freestanding (110)-oriented monoclinic HfO2 (P21/c) thin film with a thickness of 8 cation layers, NH3 coverage of 1 per 38 Å² on each side | PBEsol on r²SCAN+rVV10 geometries (remark: not checked against measurements) | surface energy per unit area (mean of both faces, relative to the crystal and free NH3 at 0 K): 0.9 J m⁻² | energy with respect to the bulk monoclinic (P21/c) phase and isolated NH3 at 0 K: 261.1 meV per cation | reaction energy per NH3 taken up by the bare film (negative if exothermic): -1.528 eV
a free-standing (010) film of 6 cation layers cut from polar orthorhombic (Pca21) ZrO2, polar axis c, with 1 H2O taken up on each face per 27 Å² cell | r²SCAN+rVV10 (remark: this method missed its lab check) | surface energy per unit area (mean of both faces, relative to the crystal and free H2O at 0 K): 0.9 J m⁻² | reaction energy per H2O taken up by the bare film (negative if exothermic): -1.935 eV
unsupported (110) nanosheet comprising 6 cationic layers of t-Hf0.5Zr0.5O2 (P42/nmc), 3.6 x 3.6 x 5.2 Å reference cell for hkl, interleaved Hf and Zr planes, top and bottom surfaces each with 1 NH3 adsorbed per 26 Å² cell | r²SCAN+rVV10 (remark: not checked against measurements; it may have no barrier to the lower form; only metastable) | surface energy per unit area (mean of both faces, relative to the crystal and free NH3 at 0 K): 1.4 J m⁻² | energy with respect to the bulk monoclinic (P21/c) phase and isolated NH3 at 0 K: 465.7 meV per cation | reaction energy per NH3 taken up by the bare film (negative if exothermic): -1.364 eV | energy relative to the most stable structure found for this film: 103 meV per cation